Calculated properties

Am3Na5O8 [R-3m, no. 166]; r²SCAN; saturation magnetization: 0.83 T; spin polarisation P(E_F): 100 %
Zn2NiMn [I4/mmm, no. 139]; r²SCAN; saturation magnetization: 0.91 T; spin polarisation P(E_F): -17 %
Fe4Co8Ga3Si [R-3m]; r²SCAN; saturation magnetization: 1.37 T; spin polarisation P(E_F): 51 %
CuMg2P2O8 [P-1, no. 2]; r²SCAN; saturation magnetization: 0.081 T